SnGe₃ (11-20) (space group P3m1), 10.4 Å film with H-terminated surfaces | PBE | calculated band gap Eg 0.83 eV